Simulation summary

1. Ca1 Ni4 O8 in #166: HISS largest atomic spin magnetic moment 1.744 μ_B
2. O4 Ti1 V1 in #29: r²SCAN+rVV10 largest atomic spin magnetic moment 0.828 μ_B
3. Sc6ReO12 in R-3, (11-20) surface, 9.2 Å film: DFT-HSE06 largest atomic spin magnetic moment 0.468 μ_B
4. MnCl2Br2 in P-1: DFT (LDA) largest atomic spin magnetic moment 3.103 μ_B
5. Cl6 Cs1 In1 V1 in #149: DFT (LDA) (remark: not the ground state) largest atomic spin magnetic moment 2.393 μ_B
6. Br2 Se1 Sr2, substitutional Te on the Br site in a sheet, 1/14 substitution: TASK (remark: doubtful: differences from other cells or methods may come from unequal k-meshes, smearings or other settings) largest atomic spin magnetic moment 0.474 μ_B
7. Mg2SnSiN4 in P2221, neutral Si vacancy, 32-atom cell: DFT-PBEsol largest atomic spin magnetic moment 0.650 μ_B
8. Bi1 Mn1 Se3 (010) surface in #11, 7.3 Å thick: DFT-HSE06 largest atomic spin magnetic moment 4.032 μ_B
9. LaPuBr6 in P-3: DFT-PBEsol largest atomic spin magnetic moment 5.026 μ_B, E_mix (ref. PuBr3 and LaBr3, both P63/m) 10.68 meV atom⁻¹
10. G-phase MnAl12, substitutional Cr on the Al site, 1/24 substitution: SCAN largest atomic spin magnetic moment 3.372 μ_B
11. CsVSe2 in C2/c, (001) surface, 10.6 Å film: DFT-HSE06 (remark: doubtful: the run may have ended in a false, metastable or unconverged electronic or spin state) largest atomic spin magnetic moment 2.157 μ_B
12. Al1 Cr1 (010) surface in #62, 4.1 Å thick: DFT (LDA) (remark: doubtful) largest atomic spin magnetic moment 1.564 μ_B
13. Mo3 Te8 V1 in #187: r²SCAN+rVV10 largest atomic spin magnetic moment 1.234 μ_B
14. Gd1 Ni1 Sb1 in #216: DFT-r2SCAN largest atomic spin magnetic moment 6.830 μ_B
15. Br2 Cl4 Cs2 Mn1 in #139: DFT-HSE06 largest atomic spin magnetic moment 3.327 μ_B
16. A-Gd2O3 (0001) surface, 17.5 Å thick: DFT (LDA) largest atomic spin magnetic moment 6.870 μ_B
17. ZrTiSnS6 in P3m1, Ta substituting for Ti, 1 in 4: r²SCAN+rVV10 largest atomic spin magnetic moment 0.213 μ_B
18. Mg2IrInO6 in R3: DFT-r2SCAN (remark: not the ground state) largest atomic spin magnetic moment 0.981 μ_B
19. Er1 Li1 Ni1 Sn1 in #216: DFT-HSE06 largest atomic spin magnetic moment 2.983 μ_B
20. La2 S3 in #12, neutral vacant S site (site 2 of 2), 30-atom supercell: Hartree-Fock largest atomic spin magnetic moment 0.174 μ_B
21. La3Cr2N6 in I4/mmm: DFT-HSE06 (remark: doubtful) largest atomic spin magnetic moment 1.507 μ_B
22. O1 Se2 V1 Y1 in #12: DFT-HSE06 largest atomic spin magnetic moment 1.934 μ_B
23. Ca5 S6 Sr1 in #12, substitutional Bi on the S site (site 1 of 2), 1/18 substitution: SCAN+rVV10 (remark: doubtful: the run may have ended in a false, metastable or unconverged electronic or spin state) largest atomic spin magnetic moment 0.329 μ_B
24. B2 ScCo: r²SCAN+rVV10 largest atomic spin magnetic moment 1.011 μ_B